When wurtzite-type GaN with strontium substituted on 4.17% and germanium on 4.17% of the cation sites (stress-free, one quasi-random Ga44Sr2Ge2N48 cell, single domain) is calculated with GGA-PBEsol (remark: not checked against measurements), the piezoelectric stress constant e33 is 0.73 C/m², the piezoelectric stress constant e31 is -0.39 C/m², the piezoelectric stress constant e15 is -0.31 C/m² and the e31,f is -0.60 C/m².

When polar orthorhombic (Pca21) ZrO<sub>2</sub> with Al on 12.5% of the cation sites and compensating vacancies on 3.12% of the O sites ((001) film at +2% biaxial strain, one quasi-random Zr28Al4O62 cell, single domain, axis 1 the long one and 3 along the polarization as counted from fluorite) is calculated with GGA-PBEsol (remark: not checked against measurements; the polar phase is strongly distorted; a more distorted form of the stress-free polar phase is lower), the piezoelectric stress constant e33 is -2.57 C/m², the piezoelectric stress constant e31 is -1.93 C/m², the piezoelectric stress constant e32 is -1.37 C/m², the piezoelectric stress constant e15 is 0.12 C/m² and the piezoelectric stress constant e24 is 0.73 C/m².

We ran DFT-LDA on the polar Pca2₁ phase of Hf<sub>0.5</sub>Zr<sub>0.5</sub>O<sub>2</sub> with 3.12 cat.% Y and 3.12 cat.% P (stress-free, one quasi-random Hf15Zr15YPO64 cell, single domain, axis 1 the long one and 3 along the polarization as counted from fluorite) (remark: not checked against measurements) and found that its piezoelectric stress constant e33 is -1.42 C/m², its piezoelectric stress constant e31 is -1.25 C/m², its piezoelectric stress constant e32 is -1.44 C/m², its piezoelectric stress constant e15 is -0.10 C/m² and its piezoelectric stress constant e24 is 0.75 C/m².

When polar orthorhombic (Pca21) Hf<sub>0.25</sub>Zr<sub>0.75</sub>O<sub>2</sub> with Ga on 6.25% of the cation sites and compensating vacancies on 1.56% of the O sites (stress-free, one quasi-random Zr23Hf7Ga2O63 cell, single domain, axis 1 the long one and 3 along the polarization as counted from fluorite) is calculated with r2SCAN+rVV10 (remark: not checked against measurements), the piezoelectric stress constant e33 is -1.25 C/m², the piezoelectric stress constant e31 is -1.35 C/m², the piezoelectric stress constant e32 is -1.76 C/m², the piezoelectric stress constant e15 is -0.21 C/m² and the piezoelectric stress constant e24 is 0.96 C/m².

When ZnO (wurtzite), Ca content 25% of cation sites ((0001) film at +2% biaxial strain, one quasi-random Zn36Ca12O48 cell, single domain) is calculated with r²SCAN (remark: not checked against measurements), the piezoelectric stress constant e33 is 1.90 C/m², the piezoelectric stress constant e31 is -0.48 C/m², the piezoelectric stress constant e15 is -0.33 C/m² and the e31,f is -1.88 C/m².

We ran r2SCAN+rVV10 on the polar Pca2₁ phase of HfO<sub>2</sub> with 6.25 cat.% Ca and 12.5 cat.% Nb (stress-free, one quasi-random Hf26Nb4Ca2O64 cell, single domain, axis 1 the long one and 3 along the polarization as counted from fluorite) (remark: not checked against measurements; linear only in small strains) and found that its piezoelectric stress constant e33 is -1.44 C/m², its piezoelectric stress constant e31 is -1.63 C/m², its piezoelectric stress constant e32 is -1.51 C/m², its piezoelectric stress constant e15 is -0.10 C/m² and its piezoelectric stress constant e24 is 1.28 C/m².

When the polar Pca2₁ phase of Hf<sub>0.5</sub>Zr<sub>0.5</sub>O<sub>2</sub> with 6.25 cat.% Sr and 12.5 cat.% Ta (stress-free, one quasi-random Hf13Zr13Ta4Sr2O64 cell, single domain, axis 1 the long one and 3 along the polarization as counted from fluorite) is calculated with r²SCAN (remark: not checked against measurements), the piezoelectric stress constant e33 is -1.22 C/m², the piezoelectric stress constant e31 is -2.51 C/m², the piezoelectric stress constant e32 is -2.01 C/m², the piezoelectric stress constant e15 is -0.26 C/m² and the piezoelectric stress constant e24 is 0.89 C/m².

When the polar Pca2₁ phase of ZrO<sub>2</sub> with 12.5 cat.% La and 6.25 cat.% W (stress-free, one quasi-random Zr26La4W2O64 cell, single domain, axis 1 the long one and 3 along the polarization as counted from fluorite) is calculated with HSE (remark: not checked against measurements), the piezoelectric stress constant e33 is -2.11 C/m², the piezoelectric stress constant e31 is -3.22 C/m², the piezoelectric stress constant e32 is -1.53 C/m², the piezoelectric stress constant e15 is -0.42 C/m² and the piezoelectric stress constant e24 is 0.17 C/m².

When Zn<sub>0.67</sub>Mg<sub>0.33</sub>O (wurtzite), Be content 4.17% of cation sites (stress-free, one quasi-random Zn30Mg16Be2O48 cell, single domain) is calculated with GGA-PBEsol (remark: not checked against measurements), the piezoelectric stress constant e33 is 1.37 C/m², the piezoelectric stress constant e31 is -0.63 C/m², the piezoelectric stress constant e15 is -0.46 C/m² and the e31,f is -1.36 C/m².

We ran r2SCAN+rVV10 on polar orthorhombic (Pca21) Hf0.5Zr0.5O2 with Sc on 9.38% of the cation sites and V on 9.38% of the cation sites (stress-free, one quasi-random Hf13Zr13Sc3V3O64 cell, single domain, axis 1 the long one and 3 along the polarization as counted from fluorite) (remark: not checked against measurements; functionals disagree widely) and found that its piezoelectric stress constant e33 is -1.38 C/m².

We ran r2SCAN+rVV10 on polar orthorhombic (Pca21) Hf0.5Zr0.5O2 with Tm on 12.5% of the cation sites and compensating vacancies on 3.12% of the O sites (stress-free, one quasi-random Hf14Zr14Tm4O62 cell, single domain, axis 1 the long one and 3 along the polarization as counted from fluorite) (remark: not checked against measurements; functionals disagree widely) and found that its piezoelectric stress constant e33 is -0.69 C/m².

We ran GGA-PBEsol on polar orthorhombic (Pca21) Hf<sub>0.5</sub>Zr<sub>0.5</sub>O<sub>2</sub> with Li on 6.25% of the cation sites and compensating vacancies on 4.69% of the O sites (stress-free, one quasi-random Hf15Zr15Li2O61 cell, single domain, axis 1 the long one and 3 along the polarization as counted from fluorite) (remark: not checked against measurements; the polar phase is strongly distorted; functionals disagree widely) and found that its piezoelectric stress constant e33 is -0.02 C/m².

When wurtzite Zn0.67Mg0.33O with Si on 4.17% of the cation sites and compensating vacancies on 4.17% of the cation sites (stress-free, one quasi-random Zn28Mg16Si2O48 cell, single domain) is calculated with HSE (remark: not checked against measurements), the piezoelectric stress constant e33 is 1.29 C/m², the piezoelectric stress constant e31 is -0.50 C/m², the piezoelectric stress constant e15 is -0.38 C/m² and the e31,f is -1.15 C/m².

We ran DFT-LDA on Ti-doped polar orthorhombic Hf<sub>0.75</sub>Zr<sub>0.25</sub>O<sub>2</sub> (Pca2₁) with Ti on 3.12% of cation sites (stress-free, one quasi-random Hf23Zr8TiO64 cell, single domain, axis 1 the long one and 3 along the polarization as counted from fluorite) (remark: not checked against measurements) and found that its piezoelectric stress constant e33 is -1.57 C/m², its piezoelectric stress constant e31 is -1.42 C/m², its piezoelectric stress constant e32 is -1.53 C/m², its piezoelectric stress constant e15 is -0.22 C/m² and its piezoelectric stress constant e24 is 0.76 C/m².

We ran GGA-PBEsol on polar orthorhombic (Pca21) ZrO<sub>2</sub> with Tm on 6.25% of the cation sites and compensating vacancies on 1.56% of the O sites (stress-free, one quasi-random Zr30Tm2O63 cell, single domain, axis 1 the long one and 3 along the polarization as counted from fluorite) (remark: not checked against measurements) and found that its piezoelectric stress constant e33 is -1.36 C/m², its piezoelectric stress constant e31 is -1.14 C/m², its piezoelectric stress constant e32 is -1.63 C/m², its piezoelectric stress constant e15 is -0.18 C/m² and its piezoelectric stress constant e24 is 0.76 C/m².

We ran GGA-PBEsol on the polar Pca2₁ phase of HfO<sub>2</sub> with 6.25 cat.% Y and compensating vacancies on 1.56% of O sites, the Y filling adjacent cation planes perpendicular to b in turn (stress-free, Hf30Y2O63 cell, single domain, axis 1 the long one and 3 along the polarization as counted from fluorite) (remark: not checked against measurements) and found that its piezoelectric stress constant e33 is -1.44 C/m², its piezoelectric stress constant e31 is -1.48 C/m², its piezoelectric stress constant e32 is -1.46 C/m², its piezoelectric stress constant e15 is -0.22 C/m² and its piezoelectric stress constant e24 is 0.63 C/m².

We ran r2SCAN+rVV10 on the polar Pca2₁ phase of HfO<sub>2</sub> with 9.38 cat.% Al and 9.38 cat.% V (stress-free, one quasi-random Hf26Al3V3O64 cell, single domain, axis 1 the long one and 3 along the polarization as counted from fluorite) (remark: not checked against measurements; functionals disagree widely) and found that its piezoelectric stress constant e33 is -1.44 C/m².